Compound & Symmetry & Functional & Offset ΔE_g of the smallest direct gap above the bandgap at the PBE-1/2 level [eV] \\
\hline
MgZn2N2 & C2/c & PBE-1/2 & 0.07 \\